TASK run on interstitial O near the amorphous Al₂O₃/β-Ga₂O₃(2̄01) interface, layer: amorphous Al₂O₃, distance from interface 1: 3.1 Å, bonded atoms: 2 Al + 1 O (charge +2), 3 Al (charge -2) (remark: one site in one model; one charge is only metastable; the glass itself may hold the carrier; its depth differs with its charge; the same calculation in HSE06 missed its lab check) finished: (+2/+1) charge transition level above the VBM of β-Ga₂O₃ = 0.30 eV
HSE06 run on C on O's site with added H near the interface of amorphous SiO2 on β-Ga2O3(-201), interface 1, 3.2 Å deep in β-Ga₂O₃ (remark: one site in one model; a metastable level; the passivant doesn't stay bonded at the defect; its depth differs with its charge; this method missed its lab check) finished: (0/-1) charge transition level above the VBM of β-Ga₂O₃ = 1.99 eV